## rhombohedral BaTiO3 (R3m), Cr substituting for Ti, 1 in 9
r²SCAN results
net spin magnetic moment per cell: 2 μ_B
maximum local spin moment: 1.786 μ_B